Computed values

When the ligand transfer F* + Si(CH3)4 → CH3* + SiF(CH3)3, which hands CH3 to a top Al atom (originally bonded to 4 F and 2 O) on amorphous AlOF (1.39 nm² cell) is calculated with ωB97M-V//r²SCAN+rVV10 (remark: not checked against measurements; one site of one small amorphous model; the ligand ends on another atom; the starting site has a lower form), the reaction energy (from the separated reactants to the separated products) is 0.58 eV and the desorption energy of the gaseous product is 0.27 eV.

We ran optB88-vdW//r²SCAN+rVV10 on the reaction Hf(NMe2)4 → C8H23HfN4* + H* (by C-H scission; Hf(NMe2)4 = tetrakis(dimethylamido)hafnium) at a full inhibitor layer of aniline (bound by aniline → C6H6N* + ½ H2; 2.6 per nm²) on bare Mo(110) (1.54 nm² cell) (remark: not checked against measurements; a product has no bond to the surface, and might desorb) and found that its reaction energy (from the separated reactants to the adsorbed products) is 0.11 eV.

We ran r²SCAN+rVV10//rev-vdW-DF2 on the dissociation of adsorbed N(CH$_3$)$_2$ into adsorbed CH$_3$NCH$_2$ and H on the Co/Si-terminated CoSi(100) surface (remark: not checked against measurements; the slab's lower magnetic state isn't used) and found that its reaction energy (each species adsorbed separately) is 0.19 eV.

When the reaction O-H* + MoOCl4 → O-MoOCl3* + HCl on amorphous TiO2 with 4.1 OH per nm² (1.46 nm² cell) is calculated with r²SCAN+rVV10 (remark: not checked against measurements; one patch of a glass that a learned potential made), the reaction energy (from the separated reactants to the adsorbed products) is -1.31 eV, the reaction energy (from the separated reactants to the separated products) is -0.86 eV and the desorption energy of the gaseous product is 0.45 eV.

When SiHF* → SiH* + F* on the Si-terminated Mo$_3$Si(110) surface is calculated with r²SCAN+rVV10//rev-vdW-DF2 (remark: not checked against measurements), the reaction energy (each species adsorbed separately) is 0.19 eV.

When the step with initial state cyclo[CCH(O)CHCHCHCH]* and final state CHCHCHCHCCHO* on Ir (211) is calculated with optB88-vdW//rev-vdW-DF2 (remark: not checked against measurements), the reaction energy (each species adsorbed separately) is -1.05 eV.

We ran r²SCAN+rVV10//rev-vdW-DF2 on the reaction CH$_3$C(CH)CHC(CH$_2$)CH$_3$* + O* → CH$_3$C(C)CHC(CH$_2$)CH$_3$* + OH* on the Ru(0001) surface (remark: not checked against measurements) and found that its reaction energy (each species adsorbed separately) is 0.34 eV.

We ran rev-vdW-DF2 on the reaction Mo(NH2)F2* → Mo(HF)(NH)F* on Mo/N-terminated β-Mo2N(001) (remark: this method puts whole depositions too far uphill) and found that its reaction energy (each species adsorbed separately) is 1.33 eV.